{"compound": "Cd₃Te₂Se", "space_group": "Cc, #9", "method": "HSE06 with spin-orbit coupling where it matters, at 300 K", "hole density-of-states effective mass (HSE06) [m_0]": 0.63}
{"compound": "cubic NaCl (100) with a cubic MgSe (100) overlayer", "method": "r²SCAN+rVV10", "work per unit area to separate the interface into two free surfaces [J/m²]": 0.684, "minimum distance across the interface d_min [Å]": 2.77, "potential step due to the interface dipole [eV]": 1.55}
{"compound": "Al₂Si₈C₉O", "space_group": "Pmc2₁, #26", "method": "r²SCAN+rVV10", "heat of formation [eV per atom]": -0.53}
{"compound": "trigonal Sm₂O₂Se (011̄1) with a cubic K₂O (111) overlayer, lattice match 2", "method": "r²SCAN+rVV10", "work per unit area to separate the interface into two free surfaces [J/m²]": 0.459, "minimum distance across the interface d_min [Å]": 2.13, "potential step due to the interface dipole [eV]": -1.71}
{"compound": "monoclinic MoO₂ (101̄) with a hexagonal Sr (0001) overlayer", "method": "r²SCAN+rVV10", "work per unit area to separate the interface into two free surfaces [J/m²]": 2.32, "minimum distance across the interface d_min [Å]": 2.35, "contact potential across the interface [eV]": -1.95}
{"compound": "rhombohedral Bi₂Te₂S (0001) with a monoclinic V₂O₅ (001) overlayer", "method": "r²SCAN+rVV10", "work per unit area to separate the interface into two free surfaces [J/m²]": 0.263, "minimum distance across the interface d_min [Å]": 3.01, "potential step due to the interface dipole [eV]": 1.94}
{"compound": "junction between InGaAs (68.75% In) and In₀.₂₅Al₀.₇₅As₀.₅₆₂₅Sb₀.₄₃₇₅ grown on In₀.₇₅Al₀.₂₅As(001)", "method": "HSE06 + SOC", "valence band lineup (In₀.₆₈₇₅Ga₀.₃₁₂₅As measured from In₀.₂₅Al₀.₇₅As₀.₅₆₂₅Sb₀.₄₃₇₅) [eV]": -0.0104, "calculated Eg(In₀.₆₈₇₅Ga₀.₃₁₂₅As) [eV]": 0.405}
{"compound": "junction between SiGe (96.875% Ge) and SiGe (12.5% Ge) grown on Si₀.₃₇₅Ge₀.₆₂₅(001)", "method": "HSE06 + SOC", "conduction band lineup (Si₀.₈₇₅Ge₀.₁₂₅ measured from Si₀.₀₃₁₂₅Ge₀.₉₆₈₇₅) [eV]": -0.607, "valence band lineup (Si₀.₀₃₁₂₅Ge₀.₉₆₈₇₅ measured from Si₀.₈₇₅Ge₀.₁₂₅) [eV]": 0.628, "calculated Eg(Si₀.₀₃₁₂₅Ge₀.₉₆₈₇₅) [eV]": 0.729, "calculated Eg(Si₀.₈₇₅Ge₀.₁₂₅) [eV]": 0.750}